First-principles data

1. CaCuRhO4 in Imma, (110) surface, ending in Ca over 2 O and, on the other side, ending in 2 O over CuRh: DFT (r2SCAN) avg. surface energy γs 1.21 J/m2, mean direction-averaged surface stress (tensile positive) 0.4 N/m
2. wurtzite AlN, Ga_i diffusion, q=+1: DFT (r2SCAN) migration energy in the (0 0 1) plane 0.33 eV, upper bound to the energy barrier for migration in three dimensions 1.92 eV
3. BiScO4 in P2/c, (010) surface plane, outermost layer 2 O, subsurface Bi, from the bulk band edges: hybrid DFT (HSE06) conduction band minimum below the vacuum level 5.68 eV
4. monoclinic HfO2 in P2_1/c, Ca_Hf-Ti_Hf associate: hybrid DFT (HSE06) total magnetic moment in charge state -2 0 μB, total magnetic moment in charge state -3 1 μB